Simulation summary

## amorphous SiO2 with a surface OH concentration of 4.1 × 10¹⁴ cm⁻², etch step (*O)3Si(OH) + HF(g) → (*O)3SiF + H2O(g) (HF replacing OH, with a neighbouring group of the surface as the proton's relay), at a site where one Si atom starts bonded to O at 1.60, O at 1.63, O at 1.64, O at 1.64 Å, 1.45 nm² cell
r2SCAN+rVV10 results
remark: one patch of a glass that a learned potential made; one site of one small amorphous model; the surface is metastable, as it has a lower form
Si-F separation at the saddle point (bond formed in the reaction): 1.77 Å
O-H distance at the transition state (a bond that the reaction forms, shorter of two): 1.05 Å
O-H distance at the transition state (a bond that the reaction forms, longer of two): 1.71 Å
F-H separation at the saddle point (bond broken in the reaction): 1.47 Å
O-H separation at the saddle point (bond broken in the reaction): 1.01 Å
Si-O separation at the saddle point (bond broken in the reaction): 1.72 Å